Simulation summary

(100) orthorhombic Ni$_5$Sn surface (Cmmm, No. 65), 3.7-Å-thick slab | BEEF-vdW | density of states within about 0.2 eV of the Fermi level: 1.448 states/eV per atom | spin polarisation near the Fermi level: -58.13 % | largest spin moment on one atom: 0.518 μB
orthorhombic Ag$_5$Sn (Cmmm, No. 65) | r2SCAN+D3(BJ) | density of states within about 0.2 eV of the Fermi level: 0.281 states/eV per atom
MgSnP (P4/nmm), (100) surface, 13.1 Å film | PBEsol (remark: doubtful) | density of states within about 0.2 eV of the Fermi level: 0.301 states/eV per atom
(110) tetragonal Fe$_2$Pd$_3$Au surface (P4/mmm, No. 123), 7.7-Å-thick slab | HSE06 | density of states within about 0.2 eV of the Fermi level: 0.278 states/eV per atom | largest spin moment on one atom: 3.546 μB
(001) tetragonal Pt$_2$Ni surface (I4$_1$/amd, No. 141), 5.7-Å-thick slab | r²SCAN | density of states within about 0.2 eV of the Fermi level: 1.090 states/eV per atom | spin polarisation near the Fermi level: -59.32 % | largest spin moment on one atom: 1.069 μB
(100) tetragonal Ag$_4$Zn$_5$ surface (I4/mmm, No. 139), 12.4-Å-thick slab | PBEsol | density of states within about 0.2 eV of the Fermi level: 0.283 states/eV per atom
tetragonal MnNi$_2$Ga$_3$ (P4/mmm, No. 123) | HSE06 | density of states within about 0.2 eV of the Fermi level: 0.248 states/eV per atom | spin polarisation near the Fermi level: 11.39 % | largest spin moment on one atom: 3.795 μB
CoAuCu4Sn6 (C2/m), (100) surface, 12.5 Å film | r²SCAN | density of states within about 0.2 eV of the Fermi level: 0.526 states/eV per atom
ZrTa2NbN4 (P4mm), (110) surface, 11.0 Å film | r²SCAN (remark: doubtful) | density of states within about 0.2 eV of the Fermi level: 0.307 states/eV per atom
monoclinic Pd$_2$Zn$_3$Al$_2$ (C2/m, No. 12) | vdW-DF-cx | density of states within about 0.2 eV of the Fermi level: 0.190 states/eV per atom
monoclinic BiTeSe$_4$ (P2/m, No. 10), 2D form, layer number N = 1 | r²SCAN | density of states within about 0.2 eV of the Fermi level: 0.538 states/eV per atom
(11$\bar{2}$0) rhombohedral La$_4$N$_2$O surface (R$\bar{3}$m, No. 166), 5.4-Å-thick slab | HSE06 | density of states within about 0.2 eV of the Fermi level: 0.549 states/eV per atom
tetragonal Ta$_2$MnFe (P4/mmm, No. 123) | r2SCAN-L | density of states within about 0.2 eV of the Fermi level: 0.629 states/eV per atom | mean Fermi velocity: 3.580 10⁵ m/s | spin polarisation near the Fermi level: 59.71 % | largest spin moment on one atom: 1.208 μB
(110) cubic RhGaSb surface (F$\bar{4}$3m, No. 216), 6.5-Å-thick slab | EV93 | density of states within about 0.2 eV of the Fermi level: 0.715 states/eV per atom
(110) orthorhombic Ti$_3$FeN surface (Cmcm, No. 63), 8.6-Å-thick slab | HSE06 | density of states within about 0.2 eV of the Fermi level: 0.441 states/eV per atom
Sc3Hf2ZrN6 (C2/m), (010) surface, 14.3 Å film | HSE06 | density of states within about 0.2 eV of the Fermi level: 0.291 states/eV per atom
(110) cubic TaPtCuZn surface (F$\bar{4}$3m, No. 216), 13.0-Å-thick slab | OFR2 | density of states within about 0.2 eV of the Fermi level: 0.597 states/eV per atom
tetragonal CaLa$_2$Pt$_2$ (P4/mbm, No. 127) | MS-B86bl | density of states within about 0.2 eV of the Fermi level: 0.790 states/eV per atom
Au$_3$In$_2$Sn, thin (010)-oriented layer, thickness ≈ 8 Å, indices referred to the ordered cell, Sb substituted for the outermost In | HSE06 (remark: doubtful) | density of states within about 0.2 eV of the Fermi level: 0.343 states/eV per atom
(11$\bar{2}$0) hexagonal indium bismuthide surface (P$\bar{6}$m2, No. 187), 5.1-Å-thick slab | optPBE-vdW (remark: doubtful) | density of states within about 0.2 eV of the Fermi level: 0.534 states/eV per atom
(11$\bar{2}$0) trigonal HfTa$_2$NbN$_4$ surface (P3m1, No. 156), 7.5-Å-thick slab | r2SCAN+SOC | density of states within about 0.2 eV of the Fermi level: 0.493 states/eV per atom
(110) tetragonal SrMgLaIn surface (P4mm, No. 99), 13.9-Å-thick slab | HSE06 | density of states within about 0.2 eV of the Fermi level: 0.696 states/eV per atom
(010) monoclinic VNiGe surface (P2$_1$/m, No. 11), 8.1-Å-thick slab | r2SCAN+rVV10 | density of states within about 0.2 eV of the Fermi level: 0.830 states/eV per atom
(100) orthorhombic SrZnGa$_2$Sn surface (Imm2, No. 44), 4.5-Å-thick slab | r2SCAN+SOC (remark: doubtful) | density of states within about 0.2 eV of the Fermi level: 0.486 states/eV per atom
(110) cubic AgCuSn surface (F$\bar{4}$3m, No. 216), 8.6-Å-thick slab | HSE12s (remark: doubtful) | density of states within about 0.2 eV of the Fermi level: 0.254 states/eV per atom
thorium monoselenide, thin (110)-oriented layer, approximately 10 Å thick, with La on the outermost Th sites | r²SCAN | density of states within about 0.2 eV of the Fermi level: 0.607 states/eV per atom
Ca4AuSnN2 (Amm2) | LDA | density of states within about 0.2 eV of the Fermi level: 0.292 states/eV per atom
(110) tetragonal RhPtNi$_2$ surface (P4mm, No. 99), 3.8-Å-thick slab | vdW-DF2 | density of states within about 0.2 eV of the Fermi level: 2.046 states/eV per atom | spin polarisation near the Fermi level: -24.64 % | largest spin moment on one atom: 0.659 μB
(110) tetragonal Mg$_4$ZnSn$_3$ surface (P4/mmm, No. 123), 11.3-Å-thick slab | rev-vdW-DF2 | density of states within about 0.2 eV of the Fermi level: 0.400 states/eV per atom
Sc5Pt4Ga (P4/mmm), (110) surface, 4.6 Å film | vdW-DF-C09 | density of states within about 0.2 eV of the Fermi level: 0.804 states/eV per atom
Ag2CuSnSe4(100) surface (I-42m), 8.5 Å slab | LDA | density of states within about 0.2 eV of the Fermi level: 0.488 states/eV per atom
(010) orthorhombic RuIrO$_4$ surface (Cmmm, No. 65), 6.3-Å-thick slab | LDA | density of states within about 0.2 eV of the Fermi level: 0.604 states/eV per atom